We ran r²SCAN on orthorhombic Co1 Ge1 Nb1 (Pnma, #62) and found that its formation energy is -0.4 eV per atom. When tetragonal As1 Ce1 O1 Ru1 (P4/nmm, #129) is calculated with HSE (remark: doubtful: it includes the strain energy of another functional's geometry), the formation energy is -2.2 eV per atom. We ran SG4 on Ti3Nb3GeSi2 (P-62m) (remark: doubtful: it includes the strain energy of another functional's geometry) and found that its formation energy is -0.7 eV per atom. When rhombohedral Al7 La6 (R3̄m, #166) is calculated with SOGGA (remark: doubtful: it includes the strain energy of another functional's geometry), the formation energy is -0.4 eV per atom. When Mg3SeS2 (Pm) is calculated with r2SCAN+rVV10 (remark: doubtful: it includes the strain energy of another functional's geometry), the formation energy is -1.6 eV per atom. When monoclinic Ag2 Au8 Sc1 (C2/m, #12) is calculated with r²SCAN, the formation energy is -0.3 eV per atom. When rhombohedral Al2 Ba1 Bi2 O7 (R32, #155) is calculated with GGA-PBEsol, the formation energy is -2.3 eV per atom. When monoclinic SrTa₂O₆ (strontium metatantalate) (C2/m, #12) is calculated with r2SCAN+rVV10, the formation energy is -3.3 eV per atom. When orthorhombic Ge2 Ni3 Ru1 (Pmc2₁, #26) is calculated with GGA-PBEsol, the formation energy is -0.3 eV per atom. We ran PET-OMAD-S (machine-learned potential) on rhombohedral In3 N5 Sc2 (R3m, #160) and found that its formation energy is -0.7 eV per atom. When Sc3CP (Cmcm) is calculated with PET-OMAD-S (machine-learned potential), the formation energy is -1.0 eV per atom. We ran r²SCAN on tetragonal Cu1 Ga4 Ir3 Sr2 (P4̄m2, #115) and found that its formation energy is -0.5 eV per atom. We ran r2SCAN+rVV10 on orthorhombic Co1 P1 Te1 (Pbca, #61) and found that its formation energy is -0.3 eV per atom. When hexagonal Al1 Mg1 Zr1 (P6̄2m, #189) is calculated with PET-OMat-S (machine-learned potential), the formation energy is -0.2 eV per atom. When hexagonal Mn5 Rh1 (P6̄2m, #189) is calculated with GGA-PBEsol, the formation energy is -0.1 eV per atom. When RuCoAg2 (P-3m1) is calculated with GGA-PBEsol, the formation energy is 0.4 eV per atom. When Ga2AlAs3 (Cc) is calculated with HSE, the formation energy is -0.5 eV per atom. When trigonal Hf1 Nb1 S6 Sn1 (P312, #149) is calculated with MS0 (remark: doubtful: it includes the strain energy of another functional's geometry), the formation energy is -1.0 eV per atom. When orthorhombic Rh1 Ru1 Zr2 (Amm2, #38) is calculated with PET-OMAD-S (machine-learned potential), the formation energy is -0.7 eV per atom. When orthorhombic Mg2 Ni1 O1 S3 (Amm2, #38) is calculated with HSE (remark: doubtful: it includes the strain energy of another functional's geometry), the formation energy is -1.1 eV per atom. When tetragonal Bi2 Ca1 Cd1 N1 P1 Sr4 (P4mm, #99) is calculated with HSE, the formation energy is -0.8 eV per atom. We ran MACE-MPA-0 (machine-learned potential) on orthorhombic As2 Ga1 In1 (Pmc2₁, #26) and found that its formation energy is -0.3 eV per atom. When monoclinic Cd3 Cs1 Li1 O4 (Cm, #8) is calculated with r²SCAN, the formation energy is -1.4 eV per atom. When tetragonal Li1 O6 Ru1 Sr2 (I4/m, #87) is calculated with LDA (remark: doubtful: it includes the strain energy of another functional's geometry), the formation energy is -2.4 eV per atom. We ran GGA-PBEsol on tetragonal Ga2 Mo1 Ta2 (P4/mbm, #127) and found that its formation energy is -0.2 eV per atom. We ran GGA-PBEsol on Be2CuGaS4 (I-42m) and found that its formation energy is -0.8 eV per atom. We ran rVV10 on cubic Ag1 Au1 Ca1 Sr1 (F4̄3m, #216) (remark: doubtful: it includes the strain energy of another functional's geometry) and found that its formation energy is -0.6 eV per atom. We ran mBEEF on tetragonal O4 Sn1 Zr1 (I4₁/a, #88) and found that its formation energy is -2.7 eV per atom. When orthorhombic Al1 Hf1 N1 Zr2 (Cmcm, #63) is calculated with PET-OMAD-S (machine-learned potential), the formation energy is -1.1 eV per atom. When Ga3Al5Sb8 (R3m) is calculated with HSE, the formation energy is -0.3 eV per atom. We ran MACE-MPA-0 (machine-learned potential) on monoclinic Nb1 O6 Sn1 Ta1 (Cm, #8) and found that its formation energy is -2.5 eV per atom. We ran MS-PBEl on monoclinic Hf2 S4 Te2 V1 (C2/m, #12) (remark: doubtful: it includes the strain energy of another functional's geometry) and found that its formation energy is -1.0 eV per atom.